Within DFT (PBEsol), the band of the symmetric C-H stretch of CH3 bonded to Al (one mode per cell) at the reacting site after the step O-SiMe3* + AlMe2(OiPr) → O-AlMe(OiPr)* + SiMe4 (earlier: SiMe3(NMe2) binds at O-H and loses NMe2 as HNMe2) on low-cristobalite SiO2(101) (single-silanol coverage: 4.9 nm⁻²) (1.6 nm² supercell) (remark: such values missed their lab check in r2SCAN+rVV10; the product may have lower forms) is found to have a harmonic frequency ω of 2943 cm-1.